First-principles data

| crystal | symmetry | system | functional | surface energy [J/m²] |
|---|---|---|---|---|
| Au2In3 | P-3m1 | (01-13) surface | r²SCAN | 0.5 |
| LiBF4 | Cmcm | (001) surface | r²SCAN+rVV10 | 0.4 |